According to r²SCAN+D3, As₄₁Te₄₁Sb₁₈ glass (remark: a learned potential made the glass) has an energy of formation per atom of 0.0757 eV atom⁻¹.